Compound	Symmetry	System	Theory	Result
BaAu6Ge	R-3m	(10-10) surface, 9.8 Å film	r2SCAN meta-GGA	mean distance to the nearest neighbour 2.674 Å; distance between the film's outermost nuclei 8.396 Å; shortest distance between two atoms 2.480 Å
tetragonal AlZn2Cu5	I4/mmm	(100) surface plane, d_slab = 3.7 Å	r2SCAN meta-GGA	mean distance to the nearest neighbour 2.487 Å; distance between the film's outermost nuclei 2.103 Å; shortest distance between two atoms 2.460 Å
monoclinic ordered W0.5Mo0.5S1.5Se0.5	Pm	two-dimensional crystal, 2 layers thick	rev-vdW-DF2	mean distance to the nearest neighbour 2.430 Å; height between the outermost atoms 9.568 Å; mean spacing of the layers 6.270 Å
Hf3Nb2C3N2	I4/mmm	(110) surface, 9.0 Å film	r2SCAN meta-GGA	mean distance to the nearest neighbour 2.164 Å; distance between the film's outermost nuclei 7.019 Å; shortest distance between two atoms 2.037 Å
TiV2Ru	F-43m	(110) surface, 8.5 Å film	r2SCAN meta-GGA	mean distance to the nearest neighbour 2.500 Å; distance between the film's outermost nuclei 6.516 Å; shortest distance between two atoms 2.409 Å
hexagonal SnRh3	P63/mmc	(10-10) surface plane, d_slab = 14.5 Å	r2SCAN meta-GGA	mean distance to the nearest neighbour 2.697 Å; distance between the film's outermost nuclei 12.89 Å; shortest distance between two atoms 2.604 Å
tetragonal PtMo2Ti3	P4/mmm	(110) surface plane, d_slab = 6.7 Å	r2SCAN meta-GGA	mean distance to the nearest neighbour 2.658 Å; distance between the film's outermost nuclei 4.467 Å; shortest distance between two atoms 2.630 Å
tetragonal HgRb2GeSe4	I-42m	(001) surface plane, d_slab = 13.8 Å	r2SCAN meta-GGA	mean distance to the nearest neighbour 2.657 Å; distance between the film's outermost nuclei 13.61 Å; shortest distance between two atoms 2.324 Å
RbTeF6	-	(11-20) film, about 8 Å thick (on the ordered crystal's own axes), with Cl for the outermost F	DFT (PBEsol)	mean distance to the nearest neighbour 2.221 Å; height between the outermost atoms 7.992 Å; distance from a replaced site to the nearest atom of the rest of the film 2.443 Å
tetragonal Pt4V	I4/m	(110) surface plane, d_slab = 8.7 Å	r2SCAN meta-GGA	mean distance to the nearest neighbour 2.620 Å; distance between the film's outermost nuclei 7.479 Å; shortest distance between two atoms 2.591 Å
orthorhombic ZnCo2Sc2	Immm	(100) surface plane, d_slab = 5.9 Å	r2SCAN meta-GGA	mean distance to the nearest neighbour 2.413 Å; distance between the film's outermost nuclei 3.882 Å; shortest distance between two atoms 2.168 Å
trigonal TaZr2SiC4	P3m1	(11-20) surface plane, d_slab = 5.1 Å	r2SCAN meta-GGA	mean distance to the nearest neighbour 2.000 Å; distance between the film's outermost nuclei 3.671 Å; shortest distance between two atoms 1.833 Å
LaPdGaAl2	-	(100) film, about 9 Å thick ({100} on the underlying tetragonal axes), with Si for the outermost Al	DFT (PBEsol)	mean distance to the nearest neighbour 2.608 Å; height between the outermost atoms 6.382 Å; distance from a replaced site to the nearest atom of the rest of the film 2.448 Å
tetragonal Rh4Cr	I4/m	(110) surface plane, d_slab = 8.4 Å	DFT (PBEsol)	mean distance to the nearest neighbour 2.545 Å; distance between the film's outermost nuclei 7.241 Å; shortest distance between two atoms 2.519 Å
orthorhombic SnVS4	Pmn21	two-dimensional crystal, layer count 1	r2SCAN+D3(BJ)	mean distance to the nearest neighbour 2.412 Å; height between the outermost atoms 2.860 Å; lattice constant a 3.463 Å; lattice constant b 6.230 Å
ZrAgAl	P63/mmc	(11-20) surface, 4.5 Å film	r2SCAN meta-GGA	mean distance to the nearest neighbour 2.895 Å; distance between the film's outermost nuclei 2.790 Å; shortest distance between two atoms 2.887 Å